First-principles data

compound; symmetry; functional; θD from elastic constants [K]
Mg3SeTe2; I-4m2; LDA; 204.8